Simulation summary

| Crystal | Space group | System | Functional | Remark | Result |
|---|---|---|---|---|---|
| amorphous In-Ga-Zn-O (In:Ga:Zn = 5:1:6) | - | Ga atom (bonded to 4 O; 3.55 Å from the defect) at an O vacancy with one H 2.6 Å away (charge -1; as H on metal; the missing O was bonded to 2 In and 2 Zn; the metals nearest to the vacant site are In at 1.6 Å, In at 1.9 Å, Zn at 2.6 Å, Zn at 2.7 Å and Zn at 2.9 Å) | HSE06 on r²SCAN geometries | such values missed their lab check; a learned potential made the glass; it may ionize in a larger cell; metals trap two of the electrons, and in HSE06 such forms are almost never as stable as charge +1 | ⁷¹Ga quadrupolar coupling constant C_Q -12.3 MHz |
| gaseous Ru(CO)2(NH3) | - | name: amminedicarbonylruthenium | binary-encounter-Bethe (BEB) theory on G0W0 levels//ωB97X-D3(BJ) | not checked against measurements | total electron-impact ionization cross section at 50 eV 16.7 Å²; total electron-impact ionization cross section at 70 eV 17.7 Å²; total electron-impact ionization cross section at 100 eV 17.5 Å²; total electron-impact ionization cross section at 200 eV 14.3 Å²; total electron-impact ionization cross section at 500 eV 8.61 Å²; total electron-impact ionization cross section at 1000 eV 5.28 Å² |
| sulfur-doped cubic BN (space group F-43m), 1.56% N-site substitution, 1.3×10²¹ cm⁻³ | - | neutral dopants arranged periodically, fixed undoped r2SCAN cell, without spin-orbit interaction | LAK on r²SCAN geometries | the same calculation in HSE06 missed its lab check | Fermi level relative to the valence band maximum 5.799 eV; optical m* for n-type carriers 0.442 m0; unscreened free-carrier plasma energy 2.04 eV |
| clean α-quartz SiO2(0001) with its dangling bonds closed by Si-O-Si linkages | - | reaction ZrCp(NMe2)3 → Zr(C5H5)(NMe2)2* + NMe2* (dissociative adsorption), 1.44 nm² supercell | HSE06-D3(BJ)//r²SCAN+rVV10 with a ωB97M-V cluster correction | not checked against measurements; another bond may react more easily; may be largely strain | energy change on forming the product from the separated reactants 1.99 eV |
| layered hexagonal (held flat) GaN with Zn on 8.33% of the cation sites and Ti on 8.33% of the cation sites | - | clamped to the wurtzite phase's (0001) plane at +2% biaxial strain, one quasi-random Ga40Zn4Ti4N48 cell | r²SCAN+rVV10 | - | mean qB(Ga) 1.70 e; mean qB(Zn) 1.13 e; mean qB(Ti) 2.06 e; mean qB(N) -1.68 e |
| substitutional Mg on the Ru site in amorphous Ru72B28 | - | mean across local environments, one per site | RPBE on r²SCAN geometries | not checked against measurements; a learned potential made the glass; some hops differ from the host atom's; only 1 site gave a value; sites were chosen for an easy hop of the host's atom | binding energy with an adjacent ruthenium vacancy, positive when binding is favorable 0.22 eV |
| Si(110)/SiO2/HfO2 stack | - | Hf atom (bonded to 7 O at 2.04 to 2.67 Å; 3.4 Å from the defect's centre; 2.3 Å into the amorphous HfO2 from the SiO2/HfO2 interface nearest the channel's upper face) at an O vacancy (charge +2; 3.5 Å into the amorphous HfO2 from the SiO2/HfO2 interface nearest the channel's upper face) in a stack | PBEsol ΔSCF on HSE06 geometries | atoms' shifts narrowly missed their lab check; one small model of the interface; includes a wider rearrangement of the stack; atoms move off their sites; the defect has rebonded away from its first site; a final state kept from drawing electrons into an empty level; the frozen core made Hf's shifts 21% too large in test molecules | hafnium 4f binding energy minus its average over the interior of the amorphous HfO2 lacking the defect 1.08 eV; Hf 4f core-level shift in the initial-state approximation, relative to the average for atoms inside the amorphous HfO2 in the absence of the defect 1.19 eV; core-hole screening part of the hafnium 4f XPS peak shift from the mean position inside the defect-free amorphous HfO2 layer -0.11 eV |
| non-crystalline In-Zn oxide of metal composition In:Zn = 5:1 | - | O atom (of a hydroxyl; neighbours In at 2.26 Å (which has 5 O), In at 2.26 Å (6 O), In at 2.30 Å (5 O); H at 1.020 Å; 1.02 Å from the defect) at interstitial H (charge +1; as a hydroxyl; nearest metals In at 2.6 Å, In at 2.6 Å, In at 2.6 Å, In at 2.8 Å and Zn at 2.8 Å) | LAK with a full core hole on r²SCAN geometries | such values missed their lab check; a learned potential made the glass; includes a lasting rearrangement of the glass | O K-edge NEXAFS onset shift referenced to the same atom without the defect 1.85 eV; O K-edge XANES centroid shift (same atom, with defect minus without) 1.23 eV |
| zinc blende gallium(III) phosphide | F-43m, #216 | F on the P site (FP) | r²SCAN | - | nearest-neighbor F-Ga distance (charge state -2) 1.91 Å; off-center displacement of F (charge state -2) 1.32 Å |
| tantalum at the (001) twist boundary (Σ5) of fcc iridium | - | replacing Ir, 2.71 solute atoms per nm² | LAK + Landauer transport | the same calculation in r2SCAN missed its lab check on pure metals' clean boundaries; may not be converged | additional specific resistance due to the solute 0.167 fΩ m²; area-normalized resistance 0.790 fΩ m²; R̄ 61.1 %; areal Landauer conductance 0.7741 ×10¹⁵ S/m² |
| non-crystalline Ga-Zn oxide of metal composition Ga:Zn = 2:1 | - | Ga atom (bonded to 4 O; 3.94 Å from the defect) at an O vacancy (charge 0; the missing O was bonded to 2 Ga and 1 Zn; nearest metals Zn at 1.3 Å, Ga at 1.6 Å, Ga at 2.8 Å, Ga at 3.2 Å and Ga at 3.5 Å) | LAK on r²SCAN geometries | such values missed their lab check; a learned potential made the glass; includes a lasting rearrangement of the glass | ⁷¹Ga quadrupolar coupling constant C_Q -22.8 MHz |
| bare (10-10) surface of wurtzite ZnO | - | reaction AlMe2* → AlMe* + Me* (further dissociation; following AlMe3 → AlMe2* + Me*; the grafted Al is bonded to two O and one Zn of the surface), 1.34 nm² surface cell | HSE06-D3(BJ)//r²SCAN+rVV10 | not checked against measurements | energy change of the reaction -0.06 eV |
| gaseous SiF2(OtBu) | - | name: (tert-butoxo)difluorosilicon | binary-encounter-Bethe (BEB) theory on G0W0 levels//ωB97X-D3(BJ) | not checked against measurements | total electron-impact ionization cross section at 70 eV 17.0 Å²; total electron-impact ionization cross section at 100 eV 17.1 Å²; total electron-impact ionization cross section at 200 eV 14.2 Å²; total electron-impact ionization cross section at 500 eV 8.68 Å²; total electron-impact ionization cross section at 1000 eV 5.35 Å² |
| non-crystalline In-Ga oxide of metal composition In:Ga = 1:5 | - | O atom (bonded to 1 In and 2 Ga at 1.82 to 2.23 Å), non-defective cell, melt-quench realization 3 | r²SCAN | such values missed their lab check; a learned potential made the glass | ¹⁷O C_Q -3.63 MHz; electric field gradient asymmetry parameter 0.68 |
| the aqueous cleavage of the Si-O bond of Si(CH3)(OH)2-OSiH3 (a cluster model of a low-k organosilicate) by HF2⁻ | - | 1 further explicit water, etchant at 1 mol/L, associative path | ωB97M-V/C-PCM//B3LYP-D4 | this method missed its lab check; with so few waters the separated reactants lie too high, so the etchant seems too reactive | Gibbs free energy of the reactant complex relative to the separated reactants at 25 °C 7.4 kJ mol⁻¹; Gibbs energy of activation Δ‡G for TS1 measured from the isolated reactants (formation of the Si-F bond, 25 °C) 55.4 kJ mol⁻¹; ΔG(INT) vs. separated reactants (adduct, 25 °C) 41.5 kJ mol⁻¹; relative Gibbs energy of TS2 (Si-O cleavage and H transfer, 25 °C, separated reactants = 0) 51.0 kJ mol⁻¹; G(product complex) − G(separated reactants) at 25 °C 8.5 kJ mol⁻¹ |
| interfacial As dangling bond backed by two Ga and one Al, with H added, in Al2O3 on As-terminated GaAs(001) | - | in the GaAs layer, 1.0 Å from its lower arsenic-terminated (001) boundary with Al2O3 (interface 2) | HSE06 | one site in one model; a lower structure may be missing; not checked against measurements | binding energy with respect to free atomic hydrogen (positive if favorable) for a Fermi level at the GaAs valence band edge 1.57 eV; H binding energy Eb (free-atom reference, positive if bound, EF at GaAs midgap) 1.82 eV; energy cost of removing the bound H as a free atom with EF at the conduction band edge of GaAs 2.12 eV |
| C dangling bond backed by three Si near the nitrided SiO2/4H-SiC interface on the polar faces | - | 0.9 Å into the 4H-SiC from interface 2, the C face, (000-1), of 4H-SiC against nitrided SiO2, total charge 0, reaction: C-H + H′2 → C-H′ + HH′ | RPBE | one path at one site in one model; the same calculation in HSE06 missed its lab check | Ea,fwd 2.33 eV; activation energy for the reverse reaction, Ea,r 2.33 eV; total-energy change from initial to final state 0.00 eV |
| AlP (F-43m) with S replacing 3.12% of the P atoms (7.6×10²⁰ cm⁻³) | - | neutral dopants arranged periodically, fixed undoped r2SCAN cell, without spin-orbit interaction | r²SCAN | not checked against measurements | rigid-band EF − E_CBM of the pure host at equal electron concentration 0.352 eV; DOS(EF) of the pristine host under equivalent rigid-band electron doping 3.8e+21 per eV per cm³ |
| diamond cubic elemental silicon | - | N-Sn pair (NSi–SnSi), N↑ − N↓ equivalent to 1 μB at q = 0 and 0 μB at q = -1 | HSE06 | - | mass-weighted lattice relaxation ΔQ between the 0 and -1 charge states 2.53 amu^½ Å; maximum atomic displacement between charge states 0 and -1 0.32 Å |
| adsorbate-free NiAl(110) | - | ordered monolayer of the thiol C2H6S (R-SH → RS* + ½ H2, R = ethyl), areal density 4.33 nm⁻², 1-molecule supercell | optB88-vdW on rev-vdW-DF2 geometries | this kind of calculation missed its lab check; such changes were mostly too negative; noisy by about 0.05 eV | work function difference (coated minus uncoated) -1.18 eV |
| initially clean m-ZrO2(001) with 2.8 HF/nm² adsorbed (rearranged structure) | - | 1.07 nm² surface cell | r²SCAN+rVV10 | a rebuilt layer, which a real surface needn't reach | valence band maximum of the slab's upper half relative to vacuum -7.65 eV; lowest empty level of the top half of the slab, measured from vacuum -3.07 eV |
| α-aluminium oxide | - | Os on the Al site (OsAl), charge +2, spin 3/2, about C3 symmetry, nucleus: Al with 6 O at 1.84 to 1.96 Å, 3.33 Å from the atom with the most spin, mean of 3 alike | HSE06 | the isotropic part lacks core polarization | a_iso(²⁷Al) 3.40 MHz; b(²⁷Al) = (A∥ − A_iso)/2 0.85 MHz |
| ZnEt2 adsorbed on GaN(0001), with three Cl for every four top Ga atoms | - | non-dissociative adsorption, θ = 0.95 nm⁻² | r²SCAN+rVV10 | the slab has an unscreened polarization field | q_ads (Bader, net) 0.01 e; adsorption-induced vacuum level shift 0.02 eV |
| gas-phase dissociative ionization e⁻ + SnH(NMe2) → SnH + NMe2⁺ (rearranged) + 2 e⁻ | - | - | ωB97M-V//ωB97X-D3(BJ) | not checked against measurements | 0 K thermochemical threshold energy 8.40 eV |
| splitting of surface-bound MoOCl4 into adsorbed MoOCl3 and one chlorine adatom on the silicon-terminated (110) face of Mo3Si precovered with 5.2 iodine atoms per square nanometer | - | surface cell area 1.35 nm² | harmonic transition-state theory on rev-vdW-DF2 | this method missed its lab check on clean surfaces' barriers; only an estimate, as no saddle converged; may be too fast, as any rise to the separated fragments isn't counted | log10 of the forward rate coefficient in s⁻¹ at 200 °C 6.9; log10 of the forward rate coefficient in s⁻¹ at 300 °C 7.9; log10 of the forward rate coefficient in s⁻¹ at 400 °C 8.6 |
| Zn replacing Hf near the interface of an amorphous HfO2 layer on amorphous InGaZnO4 | - | 2.6 Å from interface 2 in a-HfO2, coordinated by 6 O | HISS | one site in one model; a metastable level in HSE06; the same calculation in HSE06 missed its lab check | Et − Ev (-1/-2), a-InGaZnO4 1.86 eV |
| free-standing ZrO2 slab (parent phase: polar orthorhombic Pca21, orientation: (100), cation layers: 6) | - | polar axis along c, 1×2 supercell, clean surfaces, 1 Mg substituting for Zr in the outermost cation layer, 1 O vacancy, both per 51 Å² supercell | r²SCAN+rVV10 | not checked against measurements; the doped film is only metastable | average effective coordination number (ECN) of magnesium atoms 3.8; average bond length around magnesium 1.936 Å; average Bader effective charge of Mg 1.67 e; shortest Mg–V_O distance 2.90 Å; average change in the vectors between bonded atoms far from any dopant 0.01 Å |
| adsorbate-free Rh (111) facet | - | F atom (bonded to C; F-C 1.38 Å; one of 2 alike) of intact adsorbed hexafluorobutadiene, adsorbate coverage of 1.01 per nm² | PBEsol ΔSCF on r²SCAN+rVV10 geometries | not checked against measurements | ΔEB(F 1s) + Φ(adsorbate-free surface), relative to gaseous C4F6 F bonded to C at 1.35 Å -3.68 eV |
| am-HfO2 with a surface OH concentration of 6.7 per nm² | - | N atom (in C4H12HfN2; bonded to 2 C and Hf) of the adsorbed product of the step O-H* + O-Hf(NMe2)3* → (O)2Hf(NMe2)2* + HNMe2 (earlier: Hf(NMe2)4 binds at O-H and loses NMe2 as HNMe2), adsorbate coverage of 0.84 per nm² | HSE06 ΔSCF on r²SCAN+rVV10 geometries | not checked against measurements; one small patch, and a learned potential made the glass; the product may have lower forms | N 1s XPS chemical shift vs. N bonded to 2 C and one Hf in gaseous tetrakis(dimethylamido)hafnium -0.92 eV |
| deprotonation of [WO(H2PO4)2(OH)2(H2O)] to [WO2(H2PO4)2(OH)(H2O)]⁻ and H⁺ in aqueous solution | - | ligand, in any protonation state: phosphate | ωB97M-V/SMD//B3LYP-D4 with 12 explicit outer waters | this method missed its lab check; the method's mean absolute error on like measurements is 1.6 log units | acid dissociation exponent at 25 °C 1.4; ΔrG° at 25 °C 8.1 kJ mol⁻¹ |
| an extra B atom in amorphous TiB2 | - | relaxed from the largest voids, mean over sites | PBEsol on r²SCAN geometries | the same calculation in r2SCAN missed its lab check; a learned potential made the glass; the glass settled further at some sites; single hops understate the barrier to diffusion | lowest barrier for a single hop 1.22 eV; dissolution energy at the saddle point of the lowest-barrier hop, relative to bulk B 0.75 eV |
| first transition state in the aqueous cleavage of the Si-O bond of Si(CH2CH2CF3)(OH)2-OSiH3 (a cluster model of a low-k film or a silane's monolayer) by HF with H3O⁺ | - | 3 further explicit waters, etchant at 1 mol/L, its parts already together, associative path; at this point: Si-F forms and 3 H transfers | ωB97M-V/SMD//B3LYP-D4 | - | Wiberg bond order between the central Si and the leaving O 0.74; IAO partial charge of the central Si 1.81 e; partial charge on the leaving oxygen from intrinsic atomic orbital analysis -1.00 e; Wiberg bond order (WBO) of the forming silicon–fluorine bond 0.21 |